{"formula": "overlayer of Al2O3 on (001)-oriented InP terminated by indium atoms", "case": "O atom (bonded to 4 Al at 1.87 to 1.93 Å; 4.4 Å into the amorphous Al2O3 from the interface) in a stack", "xc": "r2SCAN ΔSCF on HSE06 geometries", "remark": "atoms' shifts narrowly missed their lab check; one small model of the interface", "core-level O 1s binding-energy shift (relative to the mean line inside the amorphous Al2O3) [eV]": 0.34}
{"formula": "the reaction WOI3* → WI3* + O* on Si-terminated tetragonal WSi2(112)", "xc": "rev-vdW-DF2", "remark": "this method puts whole depositions too far uphill; the surface itself rearranges", "reaction energy (each species adsorbed separately) [eV]": -0.92}